Calculated properties

Zn$_2$SnO$_4$ (P$_{4122}$) with Ce replacing 12.5% of the Sn atoms, i.e. 1.5×10²¹ Ce atoms per cm³, periodic dopants in charge state q = 0, undoped lattice parameters from r2SCAN, w/o SOC by TASK on r²SCAN geometries (remark: not checked against measurements) -> theoretical mean energy of the second-lowest impurity band in the gap (above the valence band edge) 2.72 eV, theoretical bottom of the second-lowest impurity band in the gap (above the valence band edge) 2.70 eV, theoretical top of the second-lowest impurity band in the gap (above the valence band edge) 2.74 eV, filling of the second-lowest impurity band in the gap 0.0 %, share on Ce of the second-lowest impurity band in the gap 97 %, share on Ce's neighbors of the second-lowest impurity band in the gap 2 %
BN (#216), point defect N$_{i}$, total spin moment of 2 μB in the +1 charge state and 1 μB in the 0 charge state by HSE06 hybrid DFT (remark: such values missed their lab check) -> emission width at 0 K (electron capture at charge +1) 0.68 eV, emission width at 0 K (hole capture at charge 0) 0.63 eV
amorphous InGaZnO_x (In/Ga/Zn molar ratio 1/3/6), O atom (bonded to 1 In and 2 Zn at 1.92 to 2.02 Å), quenched sample no. 7, free of defects by LAK on r²SCAN geometries (remark: such values missed their lab check; a learned potential made the glass) -> quadrupole coupling C_Q of ¹⁷O 5.04 MHz
O vacancy with added H and F near the interface of Al2O3 on GaN(0001), a-Al$_2$O$_3$/GaN(0001) Ga-face, interface 1, 0.8 Å into the a-Al$_2$O$_3$ by HSE06 hybrid DFT (remark: one site in one model; not checked against measurements) -> binding energy (positive if bound) relative to a free H atom and a free F atom (charge +1 before and after) 7.19 eV, binding energy (positive if bound) relative to a free H atom and a free F atom (charge 0 before and after) 7.56 eV, binding energy (positive if bound) relative to a free H atom and a free F atom (Fermi level at the CBM of GaN) 7.56 eV
AlN, Li$_{Al}$–Ti$_{Al}$, q = -2, S = 1/2, approximate Cs symmetry by HSE06 hybrid DFT -> net spin on all the Al atoms 0.05 electrons, net spin on all the Li atoms 0.00 electrons, net spin on all the N atoms 0.07 electrons, net spin on all the Ti atoms 0.88 electrons
bixbyite In$_2$O$_3$ (#206), point defect Br$_{O}$, total spin moment of 0 μB in the +3 charge state and 1 μB in the +2 charge state by r2SCAN meta-GGA (remark: one charge would lose its carrier to a band; the carrier changes its orbital on the way; the host also self-traps holes; from an extrapolated curve; such barriers missed their lab check, and real ones can be far lower) -> classical capture barrier from the configuration-coordinate curves (hole capture at charge +2) 0.77 eV, Marcus capture barrier (hole capture at charge +2) 0.79 eV
Ge(110), with one H on each top Ge atom, etch step (*Ge)(*GeH)2GeH + HBr(g) → (*GeH)2GeHBr + *GeH (HBr breaking the Ge-Ge back bond), 1.36 nm² cell by transition-state theory on HSE06-D3(BJ)//r²SCAN+rVV10 with a ωB97M-V cluster correction (remark: r2SCAN+rVV10 missed its lab check on barriers) -> log10 of the rate of crossing the barrier in s⁻¹ (from the gas at 1 Torr, per free site, 25 °C) -32.5, log10 of the rate of crossing the barrier in s⁻¹ (from the gas at 1 Torr, per free site, 250 °C) -17.1, log10 of the rate of crossing the barrier in s⁻¹ (from the gas at 1 Torr, per free site, 600 °C) -8.8, log10 of the rate constant of crossing the barrier in s⁻¹ (from the adsorbed state, 25 °C) -25.1
polar orthorhombic (Pca21) Hf0.5Zr0.5O2 with Al on 3.12% of the cation sites, Gd on 3.12% of the cation sites and compensating vacancies on 1.56% of the O sites, stress-free, one quasi-random Hf15Zr15AlGdO63 cell by HSE06 on r²SCAN+rVV10 geometries (remark: not checked against measurements; 4f levels left out) -> theoretical band gap (counting any defect levels) 5.29 eV
second transition state in the aqueous cleavage of the Si-Si bond of SiF3-SiF3 (a cluster model of silicon) by OH⁻, 3 further explicit waters, etchant at 1 mol/L, associative path; at this point: Si-Si breaks by ωB97M-V/SMD//B3LYP-D4 -> Si-Si Wiberg bond order (bond to the leaving group) 0.18, intrinsic atomic orbital charge on the central Si 2.04 e, intrinsic atomic orbital charge on the leaving Si 1.04 e
HCHO(ads) → HCO(ads) + H(ads) on Mo(110) at a (CH$_3$)$_3$CN precoverage of 2.9 nm⁻², lateral cell area: 1.75 nm² by r²SCAN+rVV10//rev-vdW-DF2 (remark: the same calculation in rev-vdW-DF2 missed its lab check on clean surfaces' barriers; the clean surface's cell may differ in width) -> energy of the transition state less that on the clean surface, both relative to the gas 0.21 eV
Al(dmap) adsorbed on Al-terminated NiAl(100), dmap: 1-dimethylamino-2-propoxide by rev-vdW-DF2 -> longest C-N bond length within the adsorbate 1.49 Å
gas-phase reaction Si(CH3)2(N(CH3)2)2 + Si(OH)3(Si(OH)3) → Si(CH3)2(N(CH3)2)(Si(OH)3) + Si(OH)3(N(CH3)2), second reactant: a molecular model of an oxygen vacancy, which is an Si-Si bond; surface modeled: silica by ωB97X-D3(BJ) -> Si-Si distance (new bond in the first product) 2.33 Å, Si-Si Mayer bond order (new bond in the first product) 0.89, Hirshfeld charge on the Si at the reaction site in the first product 0.31 e, Si-N distance (new bond in the second product) 1.70 Å, Si-N Mayer bond order (new bond in the second product) 1.18, Hirshfeld charge on the Si in the second product 0.54 e
4H-SiC, point defect Al$_{C}$, k configuration on the C sublattice, M(q = +5) = 0 μ_B, M(q = +4) = 1 μ_B by HISS (remark: it has rearranged away from the named sites; an unsure charge correction; this method missed its lab check) -> transition level above valence band (+5/+4) 0.27 eV, transition level below conduction band (+5/+4) 3.41 eV
wurtzite GaN (P63mc), B on Ga's site next to a vacancy of Ga, in its lowest form at each charge by HSE06 hybrid DFT (remark: not checked against measurements) -> lowest principal value of the elastic dipole (positive if it expands the crystal) (charge -1, Fermi level at the valence band top) -16.0 eV, middle principal value of the elastic dipole (positive if it expands the crystal) (charge -1, Fermi level at the valence band top) -11.5 eV, highest principal value of the elastic dipole (positive if it expands the crystal) (charge -1, Fermi level at the valence band top) -9.3 eV
(101)-oriented α-cristobalite SiO$_2$ with a single-silanol surface concentration of 4.9 × 10¹⁴ cm⁻², I atom (bonded to Al; accepting an H bond from O; one of 3 alike) of intact adsorbed AlI3, adsorbed at a surface density of 0.61 × 10¹⁴ per cm² by r²SCAN+rVV10 -> bond length I-Al 2.50 Å, hydrogen-bond length from H to its acceptor (accepted from O) 2.88 Å, height above the adsorbate-free surface's top heavy atom 1.9 Å
interstitial O in amorphous In-Ga-Zn oxide (In:Ga:Zn = 4:2:3), at a site where it rests at charge 0 as a peroxide ion, with O bonded to Ga at 1.96 Å, Zn at 2.07 Å, and O bonded to Zn at 2.19 Å, In at 2.29 Å, In at 2.37 Å, Fermi level at the conduction band minimum, against ½O2 by r2SCAN meta-GGA (remark: a learned potential made the glass; not checked against measurements, and a related check on crystals missed; one site in one model) -> formation energy (charge -2) -0.13 eV
amorphous gallium-zinc oxide (1:5 Ga:Zn), O atom (bonded to 4 Zn; 2.90 Å from the defect) at an O vacancy holding one H (charge +1; as H on metal; the missing O was bonded to 4 Zn; nearest metals Zn at 1.6 Å, Zn at 2.0 Å, Zn at 2.1 Å, Zn at 2.9 Å and Zn at 3.5 Å) by HSE06 on r²SCAN geometries (remark: such values missed their lab check; a learned potential made the glass) -> quadrupole coupling C_Q of ¹⁷O 2.47 MHz
ZrB$_2$ (#191), Hf diffusing by the vacancy mechanism, substituting for Zr, as a complex with a vacant Zr site by r2SCAN meta-GGA (remark: not checked against measurements; may not be converged with the cell's size) -> solute-vacancy binding energy (positive if they attract) 0.03 eV
bare anatase TiO2(101), reaction ZnEt* → Zn* + Et* (further dissociation; following ZnEt2 → ZnEt* + Et*; the grafted Zn is bonded to two O of the surface), 1.16 nm² cell by transition-state theory on r²SCAN+rVV10 (remark: not checked against measurements; a lower path may exist) -> log10 of the rate constant of crossing the barrier in s⁻¹ (100 °C) -6.2, log10 of the rate constant of crossing the barrier in s⁻¹ (200 °C) -2.3, log10 of the rate constant of crossing the barrier in s⁻¹ (300 °C) 0.2, log10 of the rate constant of crossing the barrier in s⁻¹ (400 °C) 2.0
gaseous Fe(acac), name: (acetylacetonato)iron by G0W0@ωB97X-D3(BJ)//ωB97X-D3(BJ) (remark: not checked against measurements; a ground state's spin is unsure) -> binding energy of occupied level 19 (counted from the highest, with levels of like energy grouped) 14.4 eV, binding energy of occupied level 20 (counted from the highest, with levels of like energy grouped) 14.5 eV, binding energy of occupied level 21 (counted from the highest, with levels of like energy grouped) 14.5 eV, binding energy of occupied level 22 (counted from the highest, with levels of like energy grouped) 14.8 eV, binding energy of occupied level 23 (counted from the highest, with levels of like energy grouped) 15.2 eV, binding energy of occupied level 24 (counted from the highest, with levels of like energy grouped) 15.5 eV
ZnSe, point defect As$_{Se}$, total spin moment of 1 μB in the 0 charge state and 0 μB in the -1 charge state by HISS (remark: such values missed their lab check) -> vertical emission energy if radiative (electron capture at charge 0) 1.50 eV, vertical photoionization energy (electron release from charge -1) 2.51 eV, vertical emission energy if radiative (hole capture at charge -1) 0.35 eV, vertical photoionization energy (hole release from charge 0) 1.37 eV
alpha-quartz GeO$_2$, point defect Ni$_{i}$ by DD-RSH-CAM (remark: a lower state may be missing; less sure for a partly filled d or f shell; a charge may not be stable; the carriers may be the host's own; the host's gap may be too wide; this method missed its lab check) -> transition level above valence band (+4/+3) 0.23 eV, transition level below conduction band (+4/+3) 8.15 eV
hydroxylated monoclinic ZrO2(001), with 7.5 bridging OH per nm², C atom (in C9H24N3Zr; bonded to 3 H and C; one of 3 alike) of the adsorbed product of the step O-H* + Zr(NEtMe)4 → O-Zr(NEtMe)3* + HNEtMe, coverage 0.93 per nm² by r²SCAN ΔSCF on r²SCAN+rVV10 geometries (remark: its lab check passed, but had no case like this; the product may have lower forms) -> core-level C 1s binding energy (from the vacuum level of the adsorbate-free surface, calibrated to one measured line) 289.62 eV
(001)-oriented silicon with a chemisorbed hydrogen adlayer (2×1 reconstruction), reaction GeH3SiH3(g) + H* → SiH3* + GeH4(g) (exchange with a surface group; the molecule's Si atom gives one of its own H atoms to the leaving group, and takes the surface's) at a surface Si atom, lateral cell size 2.36 nm² by HSE06-D3(BJ)//r²SCAN+rVV10 (remark: not checked against measurements) -> adsorption energy before reaction (negative if bound) -0.53 eV, reaction energy (from the separated reactants to the separated products) -0.27 eV, reaction energy (from the separated reactants to the adsorbed products, before desorption) -0.48 eV, desorption energy of the gaseous product 0.21 eV
monoclinic HfO2 (P21/c), Os on Hf's site, charge +3, spin 1/2, about C1 symmetry, nucleus: O with 1 Os at 1.83 Å and 2 Hf at 2.27 to 2.28 Å, 1.83 Å from the atom with the most spin by DD-PBE0 on HSE06 geometries -> isotropic ¹⁷O hyperfine coupling a 0.67 MHz, axial ¹⁷O hyperfine coupling b (A∥ = a + 2b) -13.0 MHz, quadrupole coupling eQVzz/h of ¹⁷O 6.23 MHz, net spin on the atom (in its Voronoi cell) 0.025 electrons
interstitial H in amorphous In-Hf-Zn oxide (In:Hf:Zn = 3:1:2), 145-atom sample no. 3 by HSE06 + transition-state theory with r²SCAN prefactors (remark: a learned potential made the glass; the activation energy is too high, to judge by measurements on In-Ga-Zn oxides) -> log10 of the defect's diffusivity in cm²/s (at 100 °C, Fermi level at the conduction band minimum, with trapping at charge -1) -18.5, log10 of the defect's diffusivity in cm²/s (at 200 °C, Fermi level at the conduction band minimum, with trapping at charge -1) -14.9, log10 of the defect's diffusivity in cm²/s (at 300 °C, Fermi level at the conduction band minimum, with trapping at charge -1) -12.6, log10 of the defect's diffusivity in cm²/s (at 400 °C, Fermi level at the conduction band minimum, with trapping at charge -1) -11.0
CoAl (#221), P$_{i}$ diffusion by r2SCAN meta-GGA (remark: not checked against measurements; run without spin, though r2SCAN would give the crystal moments; the small cell strains the interstitial, raising its energy; the small cell strains the saddle, raising its energy) -> migration barrier for diffusion in three dimensions (without zero-point energy) 0.21 eV, migration barrier for diffusion in three dimensions (with zero-point energy) 0.19 eV
(111) face of bare platinum, ordered monolayer of the sulfonic acid C6H6O3S (R-SO3H → RSO3* + ½ H2, R = phenyl) by BEEF-vdW on rev-vdW-DF2 geometries (remark: not checked against measurements; a small difference, which magnifies errors; at one density or more, includes a rearrangement of the surface) -> reaction energy per added molecule (on going from 3.75 to 4.28 per nm², negative if favourable) 0.1 eV, reaction energy per added molecule (on going from 4.28 to 5.00 per nm², negative if favourable) 0.3 eV
gas-phase dissociative ionization e⁻ + BCl2(hfac) → BCl2⁺ + hfac + 2 e⁻, hfac: hexafluoroacetylacetonato by ωB97M-V//ωB97X-D3(BJ) (remark: not checked against measurements) -> thermochemical threshold energy at 0 K 12.77 eV
the reaction acac* + N2H4* → Hacac* + NH2NH* on Ir(100), Hacac: acetylacetone (enol), acac: acetylacetonate by harmonic transition-state theory on RPBE//rev-vdW-DF2 (remark: the barrier may be too low, as DFT didn't follow the whole path) -> log10 of the forward rate constant in s⁻¹ (200 °C, per site at unit coverages) 7.2, log10 of the forward rate constant in s⁻¹ (300 °C, per site at unit coverages) 8.3, log10 of the forward rate constant in s⁻¹ (400 °C, per site at unit coverages) 9.1, log10 of the backward rate constant in s⁻¹ (300 °C, per site at unit coverages) 8.1
TaN (P-62m), Ag on N's site, rich limits set by the pure elements or spontaneous vacancies, ignoring other compounds by optB86b-vdW on r²SCAN geometries (remark: not checked against measurements; may not be converged with the cell's size) -> solution energy (Ta-rich, Ag from bulk Ag) 7.49 eV, solution energy (N-rich, Ag from bulk Ag) 10.18 eV
WS$_2$, PKA on the S sublattice, polytype 2H, knock-on atom with 3 bonds to W, 150-atom box at 0 K, r2SCAN+rVV10 cell parameters, knock-on direction roughly 3° from [10-10] and 65° away from heading toward a bonded neighbor, W atom 3.7 Å ahead lying 1.4 Å off the launch axis by r²SCAN molecular dynamics -> farthest excursion of the struck atom (after a recoil of 6.91 eV) 1.36 Å, farthest excursion of the struck atom (after a recoil of 9.95 eV) 1.96 Å, farthest excursion of the struck atom (after a recoil of 11.9 eV) 2.48 Å, farthest excursion of the struck atom (after a recoil of 14.3 eV) 3.04 Å, farthest excursion of the struck atom (after a recoil of 17.2 eV) 4.21 Å, farthest excursion of the struck atom (after a recoil of 20.6 eV) 4.62 Å